DFT results

Within r2SCAN+U and PBEsol+U, Co₃MnSe₄ (P-43m) is found to have a total (electronic + ionic) dielectric constant of 10.6.

orthorhombic perovskite barium cerium oxide (Pnma) was studied in DFT-r2SCAN, where its total (electronic + ionic) dielectric constant equals 28.7.

Within DFT-r2SCAN, CaMgSc₄S₈ (R3m) is found to have a total (electronic + ionic) dielectric constant of 13.3.

Al11O15N (P1) was studied in DFT-r2SCAN, where its total (electronic + ionic) dielectric constant equals 8.8.

Within r2SCAN and r2SCAN+rVV10, Rb₆HgSe₄ (P6₃mc) is found to have a total (electronic + ionic) dielectric constant of 7.5.

indium monophosphide (P4₂/mnm) was studied in r2SCAN and r2SCAN+rVV10, where its total (electronic + ionic) dielectric constant equals 11.5. Experimentally, InP (zincblende, F-43m) has a static permittivity of 12.61 (infrared reflectance oscillator fit).

Within r2SCAN and r2SCAN+rVV10, Rb2PtTe2 (Immm) is found to have a total (electronic + ionic) dielectric constant of 8.9.

diiridium trisulfide (Pbcn) was studied in DFT-r2SCAN, where its total (electronic + ionic) dielectric constant equals 17.5.